DFT results

- AsGa (F-43m, #216), ordered substitutional alloy with Cd occupying 1/8 of the Ga sites, charge-neutral Ga7CdAs8 cell with F-43m symmetry, sheared on the (111) plane in the [11-2] direction, remaining stresses relaxed to zero: DFT-r2SCAN distance between the Ga-As neighbours that the load stretches most (at 0% shear strain) 2.484 Å, distance between the Ga-As neighbours that the load stretches most (at 1.4% shear strain) 2.485 Å, distance between the Ga-As neighbours that the load stretches most (at 3.5% shear strain) 2.488 Å, distance between the Ga-As neighbours that the load stretches most (at 7% shear strain) 2.493 Å, distance between the Ga-As neighbours that the load stretches most (at 10.5% shear strain) 2.500 Å, distance between the Ga-As neighbours that the load stretches most (at 14% shear strain) 2.508 Å